derived from ABINIT (r2SCAN) and from the RPA on the volume (on r2SCAN's orbitals) predicts that Li4SrP3 [P4/mmm] has a RPA-induced shrinkage of 2.1 %.